First-principles data

Crystal, Case, Theory, Remark, Result
"(Sc, F) co-substituted perovskite SrTiO3 (1 Sc on Ti sites and 1 F on O sites per 8 formula units)", "most favorable arrangement found, cell and ions relaxed, space group Cm (No. 8), referred to pseudo-cubic axes a ≤ b ≤ c", LDA, not checked against measurements; omits the quantum motion that keeps real SrTiO3 non-polar; includes local shifts around the defects, average polar displacement of Ti along a 0.062 Å; mean Ti polar displacement ⟨ub⟩ 0.016 Å; polar displacement parallel to c averaged over titanium sites 0.016 Å
anatase TiO2 with 3 Hf for Ti in 8 formula units, "one quasi-random cell, stress-free, space group P2, the ideal anatase cell's axes a ≤ b", LDA, not checked against measurements; includes local shifts around the defects, average polar displacement of Ti along a 0.003 Å; mean Ti polar displacement ⟨ub⟩ 0.003 Å; polar displacement parallel to c averaged over titanium sites 0.000 Å; point-charge polarization with formal ionic charges 0.4 μC/cm2
anatase TiO2 with 1 Lu for Ti and 1 interstitial H in 8 formula units, "lowest arrangement found, stress-free, space group Cm, the ideal anatase cell's axes a ≤ b", LDA, not checked against measurements; includes local shifts around the defects, average polar displacement of Ti along a 0.000 Å; mean Ti polar displacement ⟨ub⟩ 0.031 Å; polar displacement parallel to c averaged over titanium sites 0.027 Å; point-charge polarization with formal ionic charges 3.4 μC/cm2
Sc/Ta co-substituted anatase TiO2 with 1 Sc and 1 Ta on the Ti sublattice per 16 f.u., "lowest-energy config. found, stress = 0, s.g. Pmm2, ideal-anatase axes a ≤ b", r2SCAN+rVV10, not checked against measurements; includes local shifts around the defects, average polar displacement of Ti along a 0.000 Å; mean Ti polar displacement ⟨ub⟩ 0.000 Å; polar displacement parallel to c averaged over titanium sites 0.001 Å; point-charge polarization with formal ionic charges 0.3 μC/cm2
"TiO2:Al,Ta (rutile, 1 Al_Ti + 1 Ta_Ti in 8 f.u.)", "(101) film strained to lattice-match MoO2, minimum-energy configuration among those sampled, P1 space group, ideal rutile coordinate system", r2SCAN+rVV10, not checked against measurements; for one orientation of the dopants; undoped rutile TiO2 comes out much too soft; includes local shifts around the defects, average polar displacement of Ti along a 0.036 Å; mean Ti polar displacement ⟨ub⟩ 0.004 Å; polar displacement parallel to c averaged over titanium sites 0.017 Å
O-deficient perovskite SrTiO3 with 1 O-site vacancy and 2 O-site N per 4 f.u., "lowest-energy configuration found, zero stress, space group P1, pseudocubic axes with a ≤ b ≤ c", LDA, not checked against measurements; omits the quantum motion that keeps real SrTiO3 non-polar; includes local shifts around the defects, average polar displacement of Ti along a 0.001 Å; mean Ti polar displacement ⟨ub⟩ 0.068 Å; polar displacement parallel to c averaged over titanium sites 0.017 Å
Si-doped rutile TiO2 (4 Si replacing Ti in 8 formula units), "one SQS supercell relaxed to zero stress, Cm symmetry, parent rutile axes, a ≤ b", PBEsol, not checked against measurements; undoped rutile TiO2 comes out much too soft; includes local shifts around the defects, average polar displacement of Ti along a 0.055 Å; mean Ti polar displacement ⟨ub⟩ 0.055 Å; polar displacement parallel to c averaged over titanium sites 0.001 Å
anatase TiO2 with 2 La for Ti and 1 O vacancy in 8 formula units, "lowest arrangement found, stress-free, space group P1, the ideal anatase cell's axes a ≤ b", PBEsol, "not checked against measurements; the anatase cell is probably only metastable; the anatase cell is partly reconstructed; an anion lies between two sites, so this means little; includes local shifts around the defects", average polar displacement of Ti along a 0.000 Å; mean Ti polar displacement ⟨ub⟩ 0.095 Å; polar displacement parallel to c averaged over titanium sites 0.141 Å; point-charge polarization with formal ionic charges 25.6 μC/cm2